DFT results

| Crystal | Space group | System | Functional | Remark | Highest optical phonon frequency at Γ [cm⁻¹] |
|---|---|---|---|---|---|
| sodium magnesium iodide (Na2MgI4) | I4/mmm | - | PBEsol | without LO-TO splitting | 214 |
| alpha-CdSO4 | Pmn21 | at 2 GPa | r²SCAN | without LO-TO splitting | 1120 |